DFT results

## α-quartz SiO2 (P3221, trigonal), pair made of a substitutional carbon impurity at the silicon site and a substitutional carbon impurity at the oxygen site (C(Si)–C(O)), charge +1, spin 1/2, about C1 symmetry, nucleus: C with 1 O at 1.33 Å, 1 C at 1.45 Å and 1 Si at 1.93 Å, part of the defect and with the most spin
r2SCAN on HSE06 geometries results
integrated spin magnetization in the atom's Voronoi volume: 0.584 electrons